First-principles data

When rhombohedral HfY<sub>2</sub>MgO<sub>6</sub> (R-3) is calculated with r2SCAN, the ρ<sub>calc</sub> is 6.381 g cm⁻³, the mean NN distance is 2.100 angstrom, the lattice constant a is 5.594 angstrom, the c-axis lattice parameter is 13.73 angstrom and the average Y-site bond length (3 nearest neighbors) is 2.214 angstrom. We ran r2SCAN on orthorhombic Al<sub>2</sub>Cd<sub>2</sub>O<sub>5</sub> (Ima2) and found that its ρ<sub>calc</sub> is 5.978 g cm⁻³, its mean NN distance is 1.905 angstrom, its lattice constant a is 13.88 angstrom, its b is 5.404 angstrom, its c-axis lattice parameter is 5.313 angstrom and its average Cd-site bond length (7 nearest neighbors) is 2.400 angstrom.